B_i at the Σ5 (310)[001] STGB of CsCl-type NiAl, solute concentration at the boundary of 1 atom/0.78 nm² by RPBE (remark: not checked against measurements) => segregation energy from an interstitial site in bulk NiAl (negative if bound) (most stable site) -3.10 eV
Ni(CO)⁻ + CO⁺ ion-pair channel of gas-phase Ni(CO)<sub>2</sub> under electron impact by B2GP-PLYP-D3(BJ)//ωB97X-D3(BJ) (remark: not checked against measurements) => thermochemical threshold energy at 0 K 15.41 eV
adlayer of COD on Rh(211), 1.07 nm² cell, cod: 1,5-cyclooctadiene by optB88-vdW//rev-vdW-DF2 (remark: not checked against measurements) => mean adsorption energy per adsorbate (negative if bound) (0.9 per nm²) -2.69 eV, mean adsorption energy per adsorbate (negative if bound) (1.9 per nm²) -2.47 eV, mean adsorption energy per adsorbate (negative if bound) (2.8 per nm²) -2.14 eV
In<sub>2</sub>O<sub>3</sub> (amorphous), O atom (bonded to 3 In; 3.47 Å from the defect) at interstitial H (charge -1; as a hydroxyl; nearest metals In at 2.6 Å, In at 2.7 Å, In at 2.8 Å, In at 2.9 Å and In at 2.9 Å) by r2SCAN (remark: such values missed their lab check; a learned potential made the glass; it may ionize in a larger cell; metals trap two of the electrons, and in HSE06 such forms are almost never as stable as charge +1; includes a lasting rearrangement of the glass) => quadrupole coupling C_Q of ¹⁷O 4.04 MHz, field-gradient asymmetry η 0.57